First-principles data

We ran phonons alone in r2SCAN, at 300 K on cubic AuOsLu$_{2}$ (Fm$\bar{3}$m, no. 225) and found that its electron MFP at 300 K from r²SCAN is 15.4 nm.

When tetragonal Be$_{2}$Ni$_{4}$H (P4/mmm, no. 123) is calculated with phonons alone in r2SCAN, at 300 K, the electron MFP at 300 K from r²SCAN is 17.0 nm.

We ran phonons alone in r2SCAN, at 300 K on BaAl2 (P6/mmm) and found that its electron MFP at 300 K from r²SCAN is 5.2 nm.

We ran phonons alone in r2SCAN, at 300 K on rhombohedral TiSc$_{2}$B$_{4}$H$_{2}$ (R$\bar{3}$m, no. 166) and found that its electron MFP at 300 K from r²SCAN is 7.9 nm.